compound	symmetry	system	theory	density of states within about 0.4 eV of the Fermi energy [states/eV per atom]	strain energy [meV per atom]	⟨σ_∥⟩ (tension positive) [GPa]
Sb4S3	R-3m	-1.5% biaxial strain in the (0001) plane	r²SCAN+D3(BJ)	0.098	3.358	-1.389